Si: silicon with 2 C and 1 F added, structure 6f2fc0 by r2SCAN meta-GGA → energy referenced to the starting point -4.14 eV